crystal	method	remark	result
amorphous Si61Ti25Al8Zr6 oxide	r2SCAN+rVV10	a learned potential made the glass	mean Born charge (Al) 2.90 e; mean Born charge (O) -1.87 e; mean Born charge (Si) 3.50 e; mean Born charge (Ti) 4.08 e; mean Born charge (Zr) 4.61 e
amorphous Si69Al31 oxynitride with 50% N	r2SCAN+rVV10	a learned potential made the glass	mean Born charge (Al) 2.81 e; mean Born charge (N) -2.27 e; mean Born charge (O) -1.92 e; mean Born charge (Si) 3.22 e
non-crystalline Ti0.5Al0.2Te0.3O1.9	r2SCAN+rVV10	a learned potential made the glass	mean Born charge (Al) 3.22 e; mean Born charge (O) -2.32 e; mean Born charge (Te) 4.44 e; mean Born charge (Ti) 4.87 e
amorphous TeO2	r2SCAN+rVV10	a learned potential made the glass	mean Born charge (O) -2.26 e; mean Born charge (Te) 4.52 e
non-crystalline Zr0.5Ti0.3Bi0.2O1.9	r2SCAN+rVV10	a learned potential made the glass	mean Born charge (Bi) 4.43 e; mean Born charge (O) -2.62 e; mean Born charge (Ti) 4.80 e; mean Born charge (Zr) 5.30 e
non-crystalline Si–N (42.9 at.% Si and 57.1 at.% N)	r2SCAN+rVV10	a learned potential made the glass	mean Born charge (N) -2.48 e; mean Born charge (Si) 3.31 e
non-crystalline Zr0.63Si0.29Hf0.08O2	r2SCAN+rVV10	a learned potential made the glass	mean Born charge (Hf) 4.85 e; mean Born charge (O) -2.29 e; mean Born charge (Si) 3.62 e; mean Born charge (Zr) 4.99 e
non-crystalline Si0.9B0.1OxNy (N/(N+O) = 0.68)	r2SCAN+rVV10	a learned potential made the glass	mean Born charge (B) 2.10 e; mean Born charge (N) -2.29 e; mean Born charge (O) -1.91 e; mean Born charge (Si) 3.27 e
amorphous Al57Sr43 oxide	r2SCAN+rVV10	a learned potential made the glass	mean Born charge (Al) 2.48 e; mean Born charge (O) -1.90 e; mean Born charge (Sr) 2.39 e
non-crystalline In0.45Sn0.4W0.15O1.925	r2SCAN+rVV10	a learned potential made the glass	mean Born charge (In) 3.45 e; mean Born charge (O) -2.10 e; mean Born charge (Sn) 4.14 e; mean Born charge (W) 5.54 e
amorphous Hf83Si17 oxide	r2SCAN+rVV10	a learned potential made the glass	mean Born charge (Hf) 4.93 e; mean Born charge (O) -2.35 e; mean Born charge (Si) 3.59 e
non-crystalline Al0.61Mg0.23Sr0.16OxNy (N/(N+O) = 0.47)	r2SCAN+rVV10	a learned potential made the glass	mean Born charge (Al) 2.44 e; mean Born charge (Mg) 1.94 e; mean Born charge (N) -2.37 e; mean Born charge (O) -2.07 e; mean Born charge (Sr) 2.46 e